Computed values

| compound | system | functional | remark | energy barrier for the surface reaction from the adsorbed initial state [eV] |
|---|---|---|---|---|
| Mo(C6H6)2(ads) → Mo(C6H6)(ads) + C6H6(ads) on H-covered Mo(110), initial H coverage 4.6 atoms nm⁻² | simulation cell of 1.75 nm² in the surface plane | optB88-vdW//rev-vdW-DF2 | the same calculation in rev-vdW-DF2 missed its lab check on clean surfaces' barriers; a lower path, on which other bonds change too, may exist; the path may rise further; only an estimate, as no saddle converged | 1.14 |
| ring-opening step cyclo[C(CH2CH3)(O)CCCCH]* -> CH3CH2C(C)(O)CHCC* on the Ru(10-15) surface | - | rev-vdW-DF2 | this method missed its lab check; the barrier may be too low, as DFT didn't follow the whole path | 0.27 |